First-principles data

According to PBEsol, orthorhombic Sc2RbF7 in No. 65 has a Voigt–Reuss–Hill shear modulus of 40.79 GPa, an aggregate Young's modulus Y (VRH) of 104.9 GPa, a Voigt-Reuss-Hill Poisson ratio ν_VRH of 0.286, a longitudinal wave velocity of the polycrystalline aggregate of 6.147 km s⁻¹, a S-wave velocity of the polycrystalline material of 3.367 km s⁻¹ and a θ_D from elastic constants of 461.2 K.

At the PBEsol+DMFT level, a (110)-oriented surface of tetragonal Al2VTi in No. 123 (t_film = 3.8 Å) shows a largest long-lived d-shell local moment in the paramagnetic state of 0.673 μB, a max. d-shell μ_inst of 2.035 μB and a ratio of the quasiparticle effective mass to the band mass of 1.912.

According to r2SCAN+SOC, the (010) surface of YRhGa in Pnma (4.3 Å film) has a calculated E_g of 0.00 eV.

At the LDA level, a (110)-oriented surface of tetragonal ZnMg2Ba3 in No. 123 (t_film = 11.6 Å) (remark: doubtful) shows a DOS within ~0.2 eV of E_F of 0.945 states/eV per atom.

According to MACE-MPA-0 (machine-learned potential), the (100) surface of SrRhPdP2 in I-4m2 (8.3 Å film) has a surface energy σ of 0.79 J/m2.

According to HSE06, a neutral calcium-site vacancy in cubic Pd3CaS4 in No. 223 (32 atoms per supercell) has a calculated HOMO-LUMO energy gap ΔE_HL of 0.000 eV.

At the r2SCAN+SOC level, a neutral niobium-site vacancy in tetragonal Zn2NbTi in No. 123 (32-atom cell, chemical potentials of the pure elements) shows a formation enthalpy of 2.17 eV.

According to SG4, Au5Cu4 in I4/mmm (remark: doubtful: it includes the strain energy of another functional's geometry) has a formation energy per atom of -0.03 eV/atom.